At the PBEsol level, a neutral Ge vacancy defect (VGe) in MoSrGeO<sub>5</sub> (space group C2/c) (calculated in a cell of 32 atoms) shows a largest spin moment on one atom of 0.000 μB.
At the SG4 level, the (110) surface of BaTa2O6 (space group C2/m) (14.3 Å film) (remark: doubtful: it includes the strain energy of another functional's geometry) shows a surface energy of 0.6 J/m².
At the r²SCAN level, Bi<sub>2</sub>MgBa<sub>2</sub> (space group Cmc2<sub>1</sub>) shows a volume of 41 Å³ per atom.
According to r²SCAN, RuNi<sub>7</sub>Si<sub>12</sub> (space group C222) has a volume of 13 Å³ per atom.
At the r²SCAN+rVV10 level, a neutral Fe vacancy (site 2 of 3) in MnFe5Co6 (space group Immm) (24-atom cell, from the pure elements) (remark: doubtful: it includes the strain energy of another functional's geometry) shows a formation energy of 3.4 eV.
At the PBEsol level, Ag<sub>5</sub>IrCa<sub>6</sub> (space group Cmmm) shows a computed band gap of 0.0 eV.
At the r²SCAN level, Fe6Co2Pt (space group Immm) shows a volume of 12 Å³ per atom.
According to AM05, AlCu<sub>3</sub>Ti<sub>2</sub> (space group Cmmm) (remark: doubtful: it includes the strain energy of another functional's geometry) has a formation energy of -0.1 eV per atom.
According to HSE06, the Co<sub>4</sub>ScSb<sub>2</sub> (100) surface (space group P4<sub>2</sub>/mnm) (3.6 Å thin film) (remark: doubtful: it includes the strain energy of another functional's geometry) has a surface energy of 1.0 J/m².
According to r²SCAN+SOC, the (110) surface of Ta2MoGa (space group P4/mmm) (7.0 Å film) has a density of states within about 0.2 eV of the Fermi level of 0.674 states/eV per atom.
According to r²SCAN, a Nb-on-Si substitution (NbSi) (6-fold site) in spinel Si<sub>3</sub>N<sub>4</sub> (doped with 4.17% niobium) has a lattice constant a of 7.788 Å, a mean distance from the doped site to its 6 nearest neighbours of 2.061 Å and a change in volume per atom of 2.261 %.
According to HSE06, the ThCs<sub>2</sub>H<sub>2</sub>S<sub>4</sub> (110) surface (space group P-1) (9.8 Å thin film) has an ionization potential of 5.3 eV.
At the r²SCAN+rVV10 level, a (010)-oriented surface of RuWNb₂O₈ (space group Cmmm, orthorhombic) (film 10.3 angstroms in thickness) shows a surface energy of 1.5 J/m².
According to vdW-DF-C09, the AlCuTi (11-20) surface (space group P-6m2) (10.5 Å thin film) has a density of states within about 0.2 eV of the Fermi level of 0.990 states/eV per atom.
According to LDA, the (010) surface of Ga4AlAsSb4 (space group Cm) (8.5 Å film) has a computed band gap of 0.8 eV.
At the HSE06 level, Cd<sub>2</sub>MgSeTe<sub>2</sub> (space group P1) shows a computed widest gap near the Fermi level of 1.865 eV and a computed gap between filled and empty levels of 1.865 eV.